AgHf2Ti (P4/mmm) by HISS => bulk elastic modulus 115 GPa
BaZnCu2P2 (P-3m1) by WC => electronic density of states near the Fermi level (within about 0.2 eV) 0.123 states/eV per atom
cubic Laves phase LaRh2 by HSE06 => E_form -0.8 eV per atom
TaVMoRu (P4mm) by PBEsol => bulk elastic modulus 257 GPa
NiAgC4N4 (Cmcm) by r2SCAN+D3(BJ) => V/N 16 Å^3/atom
WPt2Cu (P4/mmm) by EAM (force field) => bulk elastic modulus 188 GPa
CaRu2SiP (I4mm) by r²SCAN => E_form -0.9 eV per atom
Ti2WMoS2Se6 (Pmm2) by rVV10 (remark: without LO-TO splitting) => highest Γ-point phonon frequency 362 1/cm
Ca2ZnGa (Fm-3m), on the lattice of Ca2AuGa by HSE06 (remark: without LO-TO splitting) => highest Γ-point phonon frequency 198 1/cm
HfZrPt4Ni2 (I4/mmm) by WC (remark: doubtful: it includes the strain energy of another functional's geometry) => enthalpy of mixing ΔH_mix from the P4/mmm end members HfPt2Ni and ZrPt2Ni 0.781 meV per atom
MgZrRhCu (F-43m) by PBEsol (remark: without LO-TO splitting) => highest Γ-point phonon frequency 283 1/cm
W3V (Cmcm), lattice fixed to that of Nb3V by vdW-DF-C09 => electronic density of states near the Fermi level (within about 0.2 eV) 0.430 states/eV per atom
ZnBiI (Cmcm), [001] axis strained by +1.6%, remaining dimensions unchanged by LDA => strain energy 1.449 meV per atom, uniaxial normal stress (compression negative) 0.856 GPa
ReCoB2 (Amm2) by BLYP => electronic density of states near the Fermi level (within about 0.2 eV) 0.562 states/eV per atom, Fermi-surface average of v_F 2.820 10⁵ m/s
Au3In4 (R-3m) by MACE-MPA-0 (machine-learned potential) => softest optical mode frequency at q = 0 (negative if unstable) 32.56 1/cm
CdBe3Te4 (Pmm2) by PBEsol => V/N 25 Å^3/atom
K2AgIrH6 (P-3m1) by rev-vdW-DF2 (remark: without LO-TO splitting) => highest Γ-point phonon frequency 1939 1/cm
Mg2Zn2SeTe3 (Cm) by r²SCAN => V/N 29 Å^3/atom
CdI2-type HfS2 by N12-SX => calculated minimum direct band gap 2.849 eV
Nb3Ta2Mo4 (P-3m1) by PBEsol => V/N 16 Å^3/atom
Cu2GeS2Se (Imm2), ε_biax = +1% in the (001) plane by PBEsol => softest optical mode frequency at q = 0 (negative if unstable) 67.15 1/cm
SrTiF6 (R-3m) by PBEsol (remark: without LO-TO splitting) => highest Γ-point phonon frequency 619 1/cm
Fe2Pt3Ni (C2/m) by EAM (force field) => bulk elastic modulus 211 GPa
CaLa2Al2 (Cmmm) by vdW-DF-C09 => V/N 30 Å^3/atom
TaIrRhNi (Pmmm) by HSE06 => calculated energy gap 0.0 eV
β-BaHfP2O8 by MACE-MPA-0 (machine-learned potential) => softest optical mode frequency at q = 0 (negative if unstable) -39.53 1/cm
LaGa6Si (P4/mmm) by PET-MAD-S 1.6 (machine-learned potential) => E_form -0.3 eV per atom
GaAl2PAs2 (I-4m2) by r2SCAN+D3(BJ) => CBM effective mass 0.34 mₑ
SrAg2S2 (I4_1/amd) by LAK => hole effective mass m_h* harmonically averaged over directions 0.572 mₑ
RhNiP (F-43m) by r²SCAN => V/N 13 Å^3/atom
VP2 (C2/m) by PET-OMAD-S (machine-learned potential) => V/N 13 Å^3/atom
SnZnSe2 (Pmmn) by HSE06 => calculated minimum direct band gap 1.159 eV, hole effective mass m_h* harmonically averaged over directions 0.138 mₑ, median ħω of optical transitions 3.410 eV